Simulation summary

[MACE-MPA-0 (machine-learned potential)] Y2Lu2S3O4 (Amm2): shear modulus (Hill average) = 36.53 GPa, Young's modulus (Hill average) = 96.82 GPa, highest zone-centre vibration of the computed cell = 512.5 cm⁻¹, energy of mixing from Y4S3O4 and Lu4S3O4 in the Amm2 structure = -5.491 meV/atom, Poisson's ratio (Hill average) = 0.325, longitudinal speed of sound in a polycrystal = 4.768 km/s
[MACE-MPA-0 (machine-learned potential)] Pd3Au7 (C2/m): shear modulus (Hill average) = 34.95 GPa, Young's modulus (Hill average) = 96.92 GPa, Poisson's ratio (Hill average) = 0.387
[PET-OMat-S (machine-learned potential)] tetragonal Au4Nb (I4/mmm): shear modulus (Hill average) = 28.24 GPa, Young's modulus (Hill average) = 79.46 GPa, elastic constant C11 = 189.1 GPa, elastic constant C12 = 108.2 GPa, elastic constant C13 = 130.3 GPa, elastic constant C33 = 167.0 GPa
[PBEsol] cubic Bi3Ag16Ca4Sb (P-43m): shear modulus (Hill average) = 27.60 GPa, Young's modulus (Hill average) = 74.30 GPa, highest zone-centre vibration of the computed cell = 218.2 cm⁻¹, energy of mixing from CaAg4Bi and CaAg4Sb in the F-43m structure = -0.620 meV/atom, Poisson's ratio (Hill average) = 0.346, longitudinal speed of sound in a polycrystal = 3.639 km/s
[PET-OMAD-S (machine-learned potential)] trigonal Zr4CSb2As (P-3m1): shear modulus (Hill average) = 64.77 GPa, Young's modulus (Hill average) = 165.9 GPa, elastic constant C11 = 175.3 GPa, elastic constant C12 = 81.37 GPa, elastic constant C13 = 105.5 GPa, elastic constant C33 = 212.2 GPa
[MACE-MPA-0 (machine-learned potential)] monoclinic Pt4Fe3Ti2 (C2/m): shear modulus (Hill average) = 78.71 GPa, Young's modulus (Hill average) = 207.4 GPa, Poisson's ratio (Hill average) = 0.318, longitudinal speed of sound in a polycrystal = 4.707 km/s, transverse speed of sound in a polycrystal = 2.433 km/s, elastic Debye temperature = 332.7 K
[MACE-MPA-0+D3(BJ) (machine-learned potential)] monoclinic GaAlIn4Te2Se4 (Cm): shear modulus (Hill average) = 14.63 GPa, Young's modulus (Hill average) = 37.31 GPa, highest zone-centre vibration of the computed cell = 317.0 cm⁻¹, energy of mixing from In2GaTeSe2 and In2AlTeSe2 in the Cm structure = 3.942 meV/atom, Poisson's ratio (Hill average) = 0.275
[PET-OMat-S (machine-learned potential)] Nb6SnGeC2 (Amm2): shear modulus (Hill average) = 76.90 GPa, Young's modulus (Hill average) = 201.8 GPa, highest zone-centre vibration of the computed cell = 625.6 cm⁻¹, energy of mixing from Nb3SnC and Nb3GeC in the Cmcm structure = 8.301 meV/atom, Poisson's ratio (Hill average) = 0.312, longitudinal speed of sound in a polycrystal = 5.877 km/s
[PET-OMAD-S (machine-learned potential)] orthorhombic RuW2HfO8 (Cmm2): shear modulus (Hill average) = 95.27 GPa, Young's modulus (Hill average) = 252.7 GPa, Poisson's ratio (Hill average) = 0.326, longitudinal speed of sound in a polycrystal = 6.249 km/s, transverse speed of sound in a polycrystal = 3.174 km/s, elastic Debye temperature = 471.3 K
[PBEsol] tetragonal TlNaCl4 (I41/a): shear modulus (Hill average) = 4.89 GPa, Young's modulus (Hill average) = 13.48 GPa, elastic constant C11 = 33.54 GPa, elastic constant C12 = 16.10 GPa, elastic constant C13 = 11.99 GPa, elastic constant C33 = 21.99 GPa
[MACE-MPA-0 (machine-learned potential)] trigonal Ga4B2As3Sb3 (P3m1): shear modulus (Hill average) = 23.22 GPa, Young's modulus (Hill average) = 61.72 GPa, elastic constant C11 = 80.31 GPa, elastic constant C12 = 40.62 GPa, elastic constant C13 = 45.31 GPa, elastic constant C33 = 133.3 GPa
[PET-OMat-S (machine-learned potential)] monoclinic Ga4InAs5 (Cm): shear modulus (Hill average) = 33.43 GPa, Young's modulus (Hill average) = 83.98 GPa, Poisson's ratio (Hill average) = 0.256, Vickers hardness (empirical estimate) = 5.048 GPa, longitudinal speed of sound in a polycrystal = 4.463 km/s, transverse speed of sound in a polycrystal = 2.555 km/s
[PET-OMat-S (machine-learned potential)] Ta6Mo3W2Co (Immm): shear modulus (Hill average) = 79.34 GPa, Young's modulus (Hill average) = 212.8 GPa, highest zone-centre vibration of the computed cell = 229.2 cm⁻¹, energy of mixing from Ta6Mo5Co and Ta6W5Co in the Immm structure = 4.633 meV/atom, Poisson's ratio (Hill average) = 0.341, longitudinal speed of sound in a polycrystal = 4.677 km/s
[HSE06] tetragonal TiRb2Br2Cl4 (I4/mmm): shear modulus (Hill average) = 5.71 GPa, Young's modulus (Hill average) = 14.59 GPa, energy of mixing from Rb2TiBr6 and Rb2TiCl6 in the Fm-3m structure = 1.819 meV/atom, Poisson's ratio (Hill average) = 0.279, longitudinal speed of sound in a polycrystal = 2.442 km/s, transverse speed of sound in a polycrystal = 1.352 km/s
[PET-OMAD-S (machine-learned potential)] In2Ga2AlAs5 (I-4m2): shear modulus (Hill average) = 29.75 GPa, Young's modulus (Hill average) = 76.52 GPa, elastic constant C11 = 107.0 GPa, elastic constant C12 = 25.18 GPa, elastic constant C13 = 46.42 GPa, elastic constant C33 = 86.75 GPa
[PET-OMat-S (machine-learned potential)] orthorhombic Li3ClI2 (Imm2): shear modulus (Hill average) = 6.74 GPa, Young's modulus (Hill average) = 17.82 GPa, Poisson's ratio (Hill average) = 0.323, longitudinal speed of sound in a polycrystal = 2.934 km/s, transverse speed of sound in a polycrystal = 1.502 km/s, elastic Debye temperature = 163.5 K
[MACE-MPA-0 (machine-learned potential)] orthorhombic InMgCa (Pnma): shear modulus (Hill average) = 16.98 GPa, Young's modulus (Hill average) = 43.35 GPa, Poisson's ratio (Hill average) = 0.276, longitudinal speed of sound in a polycrystal = 3.941 km/s, transverse speed of sound in a polycrystal = 2.191 km/s, elastic Debye temperature = 239.1 K
[MACE-MPA-0 (machine-learned potential)] tetragonal Pd2SrP4 (I4/mmm): shear modulus (Hill average) = 19.50 GPa, Young's modulus (Hill average) = 54.01 GPa, elastic constant C11 = 131.5 GPa, elastic constant C12 = 71.64 GPa, elastic constant C13 = 60.42 GPa, elastic constant C33 = 83.23 GPa
[MACE-MPA-0 (machine-learned potential)] hexagonal Co3IrNb2 (P63/mmc): shear modulus (Hill average) = 81.30 GPa, Young's modulus (Hill average) = 218.6 GPa, elastic constant C11 = 366.3 GPa, elastic constant C12 = 183.1 GPa, elastic constant C13 = 168.1 GPa, elastic constant C33 = 338.9 GPa
[PBEsol] monoclinic SnAg2Ba2 (C2/c): shear modulus (Hill average) = 17.59 GPa, Young's modulus (Hill average) = 46.01 GPa, Poisson's ratio (Hill average) = 0.308, longitudinal speed of sound in a polycrystal = 3.036 km/s, transverse speed of sound in a polycrystal = 1.599 km/s, elastic Debye temperature = 172.5 K
[PBEsol] orthorhombic Au2Ag2K4Se3S (Imm2): shear modulus (Hill average) = 15.93 GPa, Young's modulus (Hill average) = 41.61 GPa, highest zone-centre vibration of the computed cell = 250.4 cm⁻¹, energy of mixing from K2AgAuS2 and K2AgAuSe2 in the P-6m2 structure = -0.110 meV/atom, Poisson's ratio (Hill average) = 0.306, longitudinal speed of sound in a polycrystal = 3.227 km/s
[SevenNet-l3i5 (machine-learned potential)] tetragonal Al5Ni2CoRu2 (P4/mmm): shear modulus (Hill average) = 66.92 GPa, Young's modulus (Hill average) = 179.4 GPa, elastic constant C11 = 269.8 GPa, elastic constant C12 = 155.8 GPa, elastic constant C13 = 141.4 GPa, elastic constant C33 = 274.4 GPa
[r2SCAN] tetragonal CsHBr2 (I4/mcm): shear modulus (Hill average) = 4.92 GPa, Young's modulus (Hill average) = 12.85 GPa, elastic constant C11 = 17.73 GPa, elastic constant C12 = 10.17 GPa, elastic constant C13 = 7.80 GPa, elastic constant C33 = 14.31 GPa
[MACE-MPA-0 (machine-learned potential)] rhombohedral BiYC3N6 (R3c): shear modulus (Hill average) = 20.85 GPa, Young's modulus (Hill average) = 57.72 GPa, highest zone-centre vibration of the computed cell = 2266 cm⁻¹, energy of mixing from Y2C3N6 and Bi2C3N6 in the R-3c structure = -15.76 meV/atom, Poisson's ratio (Hill average) = 0.385, longitudinal speed of sound in a polycrystal = 5.452 km/s